Computed values

Formula, Space group, Functional, Remark, Enthalpy of mixing ΔH_mix from the I4/mmm end members Mg2LaPt2 and Ca2LaPt2 [meV atom⁻¹]
CaMgLaPt2, #22, revTPSS, doubtful: it includes the strain energy of another functional's geometry, 10.25